Calculations on a surface Ga atom (bonded to 3 N, and to N of the adsorbate; level with the adsorbate-free surface's top heavy atom; Ga-N 1.92 to 1.96 Å, Ga-adsorbate N 1.96 Å) beside intact adsorbed Ti(NMe2)4 on bare GaN(10-10) (coverage 1.01 per nm²) with PBEsol ΔSCF on r2SCAN+rVV10 geometries (remark: its lab check passed, but had no case like this; partly dissociated, with a bond stretched by over 18%; its calibration, in a metal, may not carry over) yield a Ga 2p3/2 core-level binding energy (CLBE, from the surface's pre-adsorption vacuum level, aligned to one measured peak) of 1121.83 eV.